| compound | case | functional | remark | electric quadrupole coupling constant C_Q of the O-17 nucleus [MHz] | quadrupolar asymmetry |
|---|---|---|---|---|---|
| InGaZnO$_{4}$ in the amorphous phase | O atom (bonded to 3 In and 1 Zn; 2.65 Å from the defect) at an O vacancy holding one H (charge +1; as H on metal; the missing O was bonded to 3 In and 1 Ga; nearest metals In at 2.1 Å, In at 2.2 Å, Ga at 2.3 Å, In at 2.3 Å and Ga at 3.3 Å) | r2SCAN | such values missed their lab check; a learned potential made the glass | 4.34 | 0.47 |